Computed values

Within B2GP-PLYP-D3(BJ)//ωB97X-D3(BJ), the gas-phase dissociation AsHMe → AsMe + H (remark: not checked against measurements) is found to have a bond dissociation energy at 0 K of 2.81 eV. the gas-phase dissociation Ru(allyl)Br(CO)2 → RuBr(CO)2 + allyl was studied in ωB97M-V//ωB97X-D3(BJ) (remark: not checked against measurements), where its bond dissociation energy at 0 K equals 2.32 eV. the gas-phase dissociation Mg(NH2)(OiPr) → Mg(NH2) + OiPr was studied in ωB97M-V//ωB97X-D3(BJ) (remark: not checked against measurements), where its bond dissociation energy at 0 K equals 4.20 eV. the gas-phase dissociation SnH → Sn + H was studied in r2SCAN-D4//ωB97X-D3(BJ) (remark: not checked against measurements; an atom's spin-orbit lowering may be too small), where its bond dissociation energy at 0 K equals 2.53 eV. Within B2GP-PLYP-D3(BJ)//ωB97X-D3(BJ), TiCl4(AsH3) → TiCl4 + AsH3 (gas phase) (remark: not checked against measurements) is found to have a bond dissociation energy at 0 K of 0.17 eV. Within ωB97M-V//ωB97X-D3(BJ), In(SiH3)3 → In(SiH3)2 + SiH3 (gas phase) (remark: not checked against measurements) is found to have a bond dissociation energy at 0 K of 2.64 eV. Within ωB97M-V//ωB97X-D3(BJ), the gas-phase dissociation ZnEt(NHtBu) → Zn(NHtBu) + C2H5 (remark: not checked against measurements) is found to have a bond dissociation energy at 0 K of 3.01 eV. Within ωB97M-V//ωB97X-D3(BJ), the gas-phase dissociation F2 → F + F (parent molecule: fluorine) (remark: not checked against measurements) is found to have a bond dissociation energy at 0 K of 1.54 eV. Within r2SCAN-D4//ωB97X-D3(BJ), HfCl2(NH2) → HfCl2 + NH2 (gas phase) (remark: not checked against measurements) is found to have a bond dissociation energy at 0 K of 4.65 eV. the splitting of a free ZrClBr molecule into neutral ZrBr and Cl fragments was studied in ωB97M-V//ωB97X-D3(BJ) (remark: not checked against measurements; a ground state's spin is unsure), where its bond dissociation energy at 0 K equals 5.35 eV. Ir(CO)(PH3) → Ir(CO) + PH3 (gas phase) was studied in CCSD(T)//ωB97X-D3(BJ) (remark: not checked against measurements), where its bond dissociation energy at 0 K equals 1.77 eV. Within r2SCAN-D4//ωB97X-D3(BJ), the gas-phase dissociation Mo(NMe2) → Mo + NMe2 (remark: not checked against measurements) is found to have a bond dissociation energy at 0 K of 2.06 eV. the gas-phase dissociation RhCp(CO)(OH2) → Rh(CO)(OH2) + Cp was studied in r2SCAN-D4//ωB97X-D3(BJ) (remark: not checked against measurements), where its bond dissociation energy at 0 K equals 2.86 eV. the gas-phase dissociation AlMe(OMe) → Al(OMe) + CH3 was studied in PBE0-D3(BJ)//ωB97X-D3(BJ) (remark: not checked against measurements), where its bond dissociation energy at 0 K equals 1.47 eV. the gas-phase dissociation Ru(allyl)Cl(CO)2 → Ru(allyl)(CO)2 + Cl was studied in PBE0-D3(BJ)//ωB97X-D3(BJ) (remark: not checked against measurements), where its bond dissociation energy at 0 K equals 3.03 eV. Within PBE0-D3(BJ)//ωB97X-D3(BJ), the gas-phase dissociation TiCl3(OSiH3) → TiCl3 + SiH3O (remark: not checked against measurements) is found to have a bond dissociation energy at 0 K of 4.57 eV. Within PBE0-D3(BJ)//ωB97X-D3(BJ), the gas-phase dissociation Hf(CF3)(OMe)3 → Hf(OMe)3 + CF3 (remark: not checked against measurements) is found to have a bond dissociation energy at 0 K of 3.33 eV. the gas-phase dissociation HfBr(NMe2)3 → HfBr(NMe2)2 + NMe2 was studied in PBE0-D3(BJ)//ωB97X-D3(BJ) (remark: not checked against measurements), where its bond dissociation energy at 0 K equals 4.07 eV. Within ωB97M-V//ωB97X-D3(BJ), the splitting of a free ZrHCl molecule into neutral ZrH and Cl fragments (remark: not checked against measurements; a ground state's spin is unsure) is found to have a bond dissociation energy at 0 K of 5.27 eV. the gas-phase dissociation Cu(NEtMe) → Cu + NEtMe was studied in ωB97M-V//ωB97X-D3(BJ) (remark: not checked against measurements), where its bond dissociation energy at 0 K equals 1.90 eV. Within r2SCAN-D4//ωB97X-D3(BJ), Se–SH bond cleavage in gas-phase Se(SH) (remark: not checked against measurements) is found to have a bond dissociation energy at 0 K of 2.86 eV. Within CCSD(T)//ωB97X-D3(BJ), the gas-phase dissociation SiH2(iBu) → SiH2 + iBu (remark: not checked against measurements) is found to have a bond dissociation energy at 0 K of 2.62 eV. the gas-phase dissociation Ru(EtCp)(CO)2 → Ru(EtCp)(CO) + CO was studied in ωB97M-V//ωB97X-D3(BJ) (remark: not checked against measurements; far from the other functionals), where its bond dissociation energy at 0 K equals 2.11 eV. Within CCSD(T)//ωB97X-D3(BJ), the gas-phase dissociation CuF(OH) → CuF + OH (remark: not checked against measurements) is found to have a bond dissociation energy at 0 K of 2.80 eV. Within PBE0-D3(BJ)//ωB97X-D3(BJ), the splitting of a free CHFClI molecule into neutral CHFCl and I fragments (remark: not checked against measurements) is found to have a bond dissociation energy at 0 K of 2.01 eV. Si(SiH3)Cl → SiCl + SiH3 (gas phase) was studied in r2SCAN-D4//ωB97X-D3(BJ) (remark: not checked against measurements), where its bond dissociation energy at 0 K equals 2.25 eV. the gas-phase dissociation Mo(NH2)2 → Mo(NH2) + NH2 was studied in PBE0-D3(BJ)//ωB97X-D3(BJ) (remark: not checked against measurements; a structure keeps a stray imaginary mode), where its bond dissociation energy at 0 K equals 3.53 eV. Within ωB97M-V//ωB97X-D3(BJ), the gas-phase dissociation TiF4 → TiF3 + F (remark: not checked against measurements) is found to have a bond dissociation energy at 0 K of 5.57 eV. the gas-phase dissociation Mo(NtBu)2F2 → Mo(NtBu)F2 + NtBu was studied in ωB97M-V//ωB97X-D3(BJ) (remark: not checked against measurements), where its bond dissociation energy at 0 K equals 4.34 eV. Within r2SCAN-D4//ωB97X-D3(BJ), the gas-phase dissociation Hf(NH2)3(NMe2) → Hf(NH2)3 + NMe2 (remark: not checked against measurements) is found to have a bond dissociation energy at 0 K of 3.78 eV. gas-phase NH homolysis to N and H was studied in ωB97M-V//ωB97X-D3(BJ) (remark: not checked against measurements), where its bond dissociation energy at 0 K equals 3.46 eV. the splitting of a free HfCl3(NH2) molecule into neutral HfCl2(NH2) and Cl fragments was studied in ωB97M-V//ωB97X-D3(BJ) (remark: not checked against measurements), where its bond dissociation energy at 0 K equals 5.29 eV.